DFT results

the gas-phase dissociative ionization e⁻ + AlMeBr2 → AlMeBr + Br⁺ + 2 e⁻ by ωB97M-V//ωB97X-D3(BJ) (remark: not checked against measurements) => thermochemical threshold Eth(0 K) 16.08 eV
gas-phase dissociative ionization e⁻ + CuH(dmap) → CuH⁺ + dmap + 2 e⁻, dmap: 1-dimethylamino-2-propoxo by B2GP-PLYP-D3(BJ)//ωB97X-D3(BJ) (remark: not checked against measurements) => thermochemical threshold Eth(0 K) 12.32 eV
gas-phase ion-pair formation e⁻ + GeMeCl → GeCl⁺ + CH3⁻ + e⁻ by CCSD(T)//ωB97X-D3(BJ) (remark: not checked against measurements) => thermochemical threshold Eth(0 K) 10.03 eV
dissociative electron capture by Fe(O2CH)2 in the gas phase giving Fe(O2CH) + O2CH⁻ by ωB97M-V//ωB97X-D3(BJ) (remark: not checked against measurements; a ground state's spin is unsure) => thermochemical threshold Eth(0 K) 1.63 eV
electron-impact production of Br⁺ from gaseous SrBr with neutral Sr and 2 free electrons in the final state by ωB97M-V//ωB97X-D3(BJ) (remark: not checked against measurements) => thermochemical threshold Eth(0 K) 15.18 eV
the gas-phase dissociative electron attachment e⁻ + WHF3 → WF3 + H⁻ by CCSD(T)//ωB97X-D3(BJ) (remark: not checked against measurements; a ground state's spin is unsure) => thermochemical threshold Eth(0 K) 2.11 eV
the gas-phase ion-pair formation e⁻ + SiFClBr → SiFBr⁺ + Cl⁻ + e⁻ by PBE0-D3(BJ)//ωB97X-D3(BJ) (remark: not checked against measurements) => thermochemical threshold Eth(0 K) 9.13 eV
the gas-phase ion-pair formation e⁻ + GaMe2(SMe) → GaMe2⁺ + SMe⁻ + e⁻ by ωB97M-V//ωB97X-D3(BJ) (remark: not checked against measurements) => thermochemical threshold Eth(0 K) 7.65 eV